We ran r2SCAN on r2SCAN+rVV10 geometries on a free-standing (100) film of 8 cation layers cut from rock salt (Fm-3m) AlN (2×2 cell, with 3 H2O taken up on each face per 32 Å² cell) (remark: not checked against measurements) and found that its energy of the crystal that it was cut from relative to the bulk wurtzite (P63mc) phase is 331.0 meV per cation.